Calculated properties

Q: What does r2SCAN+rVV10 give for Cs2LiAgCl4 [P4mm]?
A: The average volume per atom is 29.2 A^3/atom.